1. Ba2Sr2AsPH2 in P2_1/m: r²SCAN+rVV10 ΔHf -1.10 eV/atom
2. TlNbI6 in R3: r²SCAN+rVV10 ΔHf -0.56 eV/atom
3. Zn2WMo2O8 in Cmc2_1: r²SCAN density 7.35 g cm⁻³, formation energy ΔEcp relative to the most competing phases -8 meV atom⁻¹, E_coh 5.45 eV/atom
4. Zr4S5 in C2/m, (201) surface: r²SCAN specific surface energy 0.64 J m-2
5. ThIrSb in P-62m: r²SCAN average volume per atom 23.2 A^3/atom
6. Sc3Au3Sb4 in I-43d: r²SCAN density 9.01 g cm⁻³, formation energy ΔEcp relative to the most competing phases 47 meV atom⁻¹, E_coh 3.94 eV/atom
7. La2Ti2SiO9 in C2/m: r²SCAN computed minimum direct band gap 3.11 eV
8. Nb2In2N in P6_3/mmc: r²SCAN average volume per atom 17.5 A^3/atom
9. TmGeO in P-3m1: r²SCAN ΔHf -2.42 eV/atom
10. ordered Ge0.25Si0.75 in Pna2_1, (120) surface: r²SCAN specific surface energy 1.24 J m-2
11. BaPdF4 in P4/mbm: r²SCAN+rVV10 net spin moment 0.00 μB/atom
12. BONH2 in P2_1/c: an optimally tuned hybrid (PBE-based) offset of the lowest direct gap above the band gap, calculated with the optimally tuned hybrid 0.00 eV, tuned short-range exact-exchange mixing parameter 38.8 %, position variance ⟨r²⟩ − ⟨r⟩² of the tuning Wannier function 1.12 Å²
13. LiTaO2 in P63/mmc: r²SCAN density 9.63 g cm⁻³, formation energy ΔEcp relative to the most competing phases -28 meV atom⁻¹, E_coh 6.39 eV/atom
14. beta-HfMo2O8: Boltzmann equation in the hybrid HSE06 relative coherence contribution to the lattice thermal conductivity at room temperature (BTE, HSE06) 16.39 %, HSE06 Boltzmann-transport lattice thermal conductivity anisotropy (highest/lowest direction) at room temperature 1.56, κL along the lowest-κL direction (HSE06, 300 K) 1.90 W/m·K, average phonon broadening relative to mode frequency at room temperature from the BTE with the HSE06 hybrid functional 2.62 %, orientationally averaged κph at room temperature from the BTE with HSE06 force constants 2.47 W/m·K
15. KFePtO4 in P-1: r²SCAN+U average volume per atom 14.5 A^3/atom
16. MoBO3 in C2/c: r²SCAN+U Λ50 (r2SCAN+U phonon BTE, 300 K) 165.9 nm, 4-phonon to total scattering rate ratio τ_4ph⁻¹/τ_tot⁻¹ for heat-carrying modes (phonon BTE, r2SCAN+U, 300 K) 2.0 %
17. TaO2Br in P4/mmm: DD-RSH-CAM with spin-orbit coupling computed bandgap energy 4.09 eV
18. Sc3MgN in Pm-3m, (210) surface: r²SCAN electron work function 3.01 eV
19. KSn2Br5 in I4/mcm, (213) surface: r²SCAN+rVV10 specific surface energy 0.25 J m-2
20. Mg5Al6O14 in P-1, temperature: 300: r²SCAN relative weight of four-phonon processes in the scattering of heat-conducting phonons at room temperature (r2SCAN Boltzmann transport) 3.0 %, Λ at κ_cum/κL = 0.5 (r2SCAN phonon BTE, 300 K) 68.6 nm
21. V2Mo3O14 in C2: r²SCAN+U density 4.06 g cm⁻³, formation energy ΔEcp relative to the most competing phases 48 meV atom⁻¹
22. Ba2AuBi in Fm-3m, temperature: 300, bands: hse06, carriers: holes, doping: 19: AMSET without the carriers' screening of phonons (r²SCAN's bands fitted to HSE06's, with spin-orbit coupling) p-type carrier mobility at room temperature computed with AMSET 272 cm2/V·s, hole drift mobility along the second-best axis at room temperature from AMSET 272 cm2/V·s, ratio of POP to total scattering rate for holes in the pristine crystal at room temperature 98 %, hole POP scattering rate at room temperature (undoped crystal) 32.8 per ps, μh (p = 10¹⁹ cm⁻³, 300 K, AMSET) 217 cm2/V·s, electrical conductivity σ computed with AMSET for 10¹⁹ cm⁻³ hole doping at room temperature 348 S/cm
23. Ga4As4H4IBr3 in Pm: r²SCAN+rVV10 computed Kane parameter Ep for the transition across the lowest direct bandgap 0.88 eV
24. Ti3B2C2 in R-3m, (10-17) surface: GGA-PBEsol electron work function 4.42 eV